Cu (Fm-3m), adsorbed atomic P on the (111) surface, unreconstructed, with the B step (close-packed, with a triangular microfacet), on the vicinal (332) surface with terraces 11.7 Å wide, one P per 7.6 Å of step, with P at the step, bonded to 1 Cu of the step's edge, 1 Cu of the terrace and 2 Cu of the step's foot | DFT (PBEsol) | height relative to the unrelaxed step edge -0.32 Å | lateral offset from the unrelaxed step edge toward the lower terrace 1.87 Å | nearest P–Cu separation 2.15 Å
RuAl (Pm3̄m), atomic N_ads on the (110) face, unreconstructed vicinal (5 4 1̄) surface, steps along [11̄1], terrace width 10.9 Å, one N per 10.3 Å of step length, N at a step site, bound to 1 step-edge and 1 terrace Ru atoms | DFT (PBEsol) | adsorbate height above the unrelaxed step edge (lower of 2 distinct values) 1.00 Å | height relative to the unrelaxed step edge, upper of its 2 distinct values 1.02 Å | horizontal offset from the bulk-terminated step edge towards the lower terrace, smallest of its 2 distinct values -1.57 Å | horizontal offset from the bulk-terminated step edge towards the lower terrace, largest of its 2 distinct values -0.87 Å | shortest N-Ru interatomic distance, lower of 2 distinct values 1.84 Å | nearest-neighbor N–Ru distance (larger of 2 distinct values) 1.85 Å
W (Im3̄m), atomic O_ads on the (110) face, (5 4 1̄) vicinal without reconstruction, 11.6 Å wide terraces separated by steps running along [11̄1], step-bound O with bonds to 2 edge W and 1 W at the bottom of the step, O–O spacing 8.2 Å along the step | DFT (PBEsol) | height relative to the unrelaxed step edge 0.08 Å | lateral offset from the unrelaxed step edge toward the lower terrace 1.23 Å | nearest O–W separation 1.99 Å